CCSD(T)//ωB97X-D3(BJ) gives the gas-phase ion-pair formation e⁻ + SiF2(OEt) → SiF(OEt)⁺ + F⁻ + e⁻ (remark: not checked against measurements) a 0 K thermochemical limit for the reaction of 10.54 eV.
ωB97M-V//ωB97X-D3(BJ) predicts that the gas-phase ion-pair dissociation e⁻ + SiBrI → SiBr⁺ + I⁻ + e⁻ (remark: not checked against measurements) has a 0 K thermochemical limit for the reaction of 7.05 eV.